First-principles data

InGaZnO₄ quenched into the amorphous state at 3 K ps⁻¹, O atom (bonded to 1 In and 2 Ga; 2.84 Å from the defect) at an O vacancy (charge +2; the missing O was bonded to 2 In, 1 Ga and 1 Zn; nearest metals In at 2.0 Å, Zn at 2.1 Å, Ga at 2.3 Å, In at 2.8 Å and In at 2.8 Å)
functional: DFT (r2SCAN)
remark: not checked against measurements; a learned potential made the glass; includes a lasting rearrangement of the glass; without the cell's charged background, about 0.2 eV higher per unit of positive charge; with the core hole its sign may differ
initial-state O 1s binding-energy shift (relative to its element's mean in the defect-free film): 0.47 eV
initial-state O 1s binding-energy shift (relative to the same atom without the defect): 0.33 eV

cleavage of the WF₂Cl–Cl bond in gas-phase WF₂Cl₂
functional: ωB97M-V//ωB97X-D3(BJ)
remark: not checked against measurements
bond dissociation energy at 0 K: 3.74 eV

Hf(NEtMe)4 adsorbed on bare Cu(111), 0.67 intact molecules per nm²
functional: rev-vdW-DF2
shortest bond from adsorbate Hf to surface Cu: 3.12 Å

a-In-Zn-O (cation ratio In:Zn = 1:1), O atom (bonded to 2 In and 2 Zn at 1.93 to 2.15 Å), defect-free, melt-quenched sample 3
functional: LAK on r2SCAN geometries
remark: such values missed their lab check; a learned potential made the glass
quadrupole coupling C_Q of ¹⁷O: 2.58 MHz